Calculated properties

At the r²SCAN level, CdGeSb₂Te₄I₂ (space group P3̄m1) shows a theoretical density of 5.78 g/cm³, a ΔE vs. competing phases of 15 meV/atom and an E_coh of 2.45 eV/atom.
According to r²SCAN, Mg2InB2 (space group P63/mmc) has a formation energy of -0.14 eV/atom.
According to r²SCAN, Ba₃LaAlGeO₈ (space group P2₁/m) has a calculated energy gap of 4.70 eV.
According to HSE06, Al₄CON₂ (space group I4̄2m) (temperature: 300) has a κL along c at 300 K (HSE06, phonon BTE) of 87.16 W m-1 K-1.